{"compound": "RuV7", "space_group": "I4/mmm", "method": "r2SCAN", "mean atomic volume [Å^3/atom]": 13.2}
{"compound": "AuPd2Pt", "space_group": "P4/mmm", "system": "+2% biaxial strain in the (001) plane", "method": "HSE12s+SOC", "calculated E_gap [eV]": 0.00}